Q: What does r2SCAN+rVV10 give for C4H6AuClN2 (space group P-1)?
A: The average volume per atom is 11.2 Å3/atom.

Q: What does r²SCAN give for CaY2Zn3 (space group P4/mmm)?
A: The wavelength of the reflectance dip is 530 nm and the reflectance at the dip is 45 %.

Task: estimate the r2SCAN+rVV10 result for AgLaSe2 (space group P-42_1m).
Answer: energy above the convex hull 54 meV per atom, cohesive energy per atom 4.68 eV/atom and density 6.11 g cm⁻³

Q: What does r²SCAN give for Al6Cu6Mg (space group Immm)?
A: The bandwidth of hyperbolic dispersion is 0.00 eV and the average imaginary part of the interband relative permittivity (800–2500 nm) is 57.